GeSi3O8 in C2 (uniaxial strain ε = -1% along [010]) was studied in RPBE, where its cell volume per atom equals 15.7 Å³/atom. Within PBEsol, Hf3InN4 in Pm-3m is found to have a cell volume per atom of 11.9 Å³/atom. Within PBEsol, RhCuAl in P3m1 (at p = 9 GPa) is found to have a cell volume per atom of 12.6 Å³/atom. Within PBE+D3(BJ), InGaS2 in P-3m1 is found to have a cell volume per atom of 23.8 Å³/atom. PbGe in I-4m2 was studied in PBEsol, where its cell volume per atom equals 24.9 Å³/atom. CsCl-type RuSi was studied in PBEsol, where its cell volume per atom equals 12.3 Å³/atom. Within PET-OMat-S (machine-learned potential), In4TeSe2S in Cm is found to have a cell volume per atom of 29.9 Å³/atom. WMoS4 in Cc was studied in rev-vdW-DF2, where its cell volume per atom equals 17.9 Å³/atom.